Calculated properties

With ωB97X-D3(BJ), we obtain for gaseous WCl5(OEt)⁺ (doublet, cation of: pentachloro(ethoxo)tungsten) (remark: the ion is at best metastable) a shortest W-Cl distance (center to ligand) of 2.206 Å, a longest W-Cl distance (center to ligand) of 2.450 Å, a W-O distance of 1.779 Å, a smallest Cl-W-Cl angle of 62 degrees, a largest Cl-W-Cl angle of 157 degrees and a smallest Cl-W-O angle of 84 degrees.